Calculated properties

Task: estimate the DFT-PBEsol result for the band of the bend of OH bonded to Si (mixed with the Si-O stretch of OH bonded to Si; motion of the slab's own bonds; the higher in wavenumber of 2 such; one mode per cell) at the reacting site before the step Ga-O-H* + HfCl4 → Ga-O-HfCl3* + HCl (earlier: GaMe3 binds at O-H and loses Me as CH4, then H2O replaces the grafted group's Me with OH, releasing CH4 (twice)) on OH-terminated α-cristobalite SiO2(101) with 4.9 single Si-OH groups per nm² (simulation cell of 1.6 nm²) (remark: not checked against measurements; another conformer than in r2SCAN+rVV10).
Answer: absolute IR intensity A per cell (E-field perpendicular to the surface) 290 km/mol

Q: What does DFT-PBEsol give for the band of the antisymmetric Si-O stretch of O bonded to two Si (one mode per cell) at the reacting site after the step O-H* + SiMe3(NMe2) → O-SiMe3* + HNMe2 on silicon (111) surface terminated with one OH group per outermost atom (simulation cell of 1.2 nm²) (remark: not checked against measurements; an idealized termination; the product may have lower forms; rough, from few k-points)?
A: The IR intensity per cell summed over both in-plane directions is 2.3 km/mol.